Calculations on the second transition state in the aqueous oxidation of the Si-C bond of Si(OH)2F-CH2SiH3 (a cluster model of SiC or SiCO) by peracetic acid (3 further explicit waters, etchant at 1 mol/L, multistep oxidation; at this point: C-O forms, Si-C breaks, O-O breaks and H transfer) with ωB97M-V/SMD//B3LYP-D4 (remark: probably too high, as this functional overestimates saddles with a long O-O bond) yield a Wiberg bond index (WBI) for the Si-C bond to the departing group of 0.48, an intrinsic atomic orbital (IAO) charge on the Si center of 1.90 e and a net atomic charge of the leaving C from IAO population analysis of -0.97 e.
With ωB97M-V/SMD//B3LYP-D4, we obtain for the second transition state in the aqueous cleavage of the Si-C bond of Si(OH)F2-CH2SiH3 (a cluster model of SiC or SiCO) by F⁻ with NH4⁺ (3 further explicit waters, etchant at 1 mol/L, its parts already together, associative path; at this point: Si-O forms, Si-C breaks and H transfer) a Wiberg bond index (WBI) for the Si-C bond to the departing group of 0.34, an intrinsic atomic orbital (IAO) charge on the Si center of 1.94 e, a net atomic charge of the leaving C from IAO population analysis of -1.10 e and a Si-O Wiberg bond order (forming bond) of 0.42.
Calculations on the second transition state in the aqueous cleavage of the Si-C bond of Si(OH)F2-CH2SiH3 (a cluster model of SiC or SiCO) by NH2O⁻ (3 further explicit waters, etchant at 1 mol/L, associative path; at this point: Si-C breaks and H transfer) with ωB97M-V/SMD//B3LYP-D4 yield a Wiberg bond index (WBI) for the Si-C bond to the departing group of 0.26, an intrinsic atomic orbital (IAO) charge on the Si center of 1.87 e and a net atomic charge of the leaving C from IAO population analysis of -1.13 e.